Hf1 O8 Si2 Zr1 in No. 119, P = 3 GPa; GGA-PBEsol; relative volume variation -1.299 %
Ga3 In1 S2 Se2 in No. 156, P = 1 GPa; PBE+D3(BJ); relative volume variation -2.950 %
Hf1 Mo1 N3 Ru1 in No. 107, P = 4 GPa; GGA-PBEsol; relative volume variation -1.634 %
TiBiSc2O6 in R32, at 6 GPa; GGA-PBE; relative volume variation -4.574 %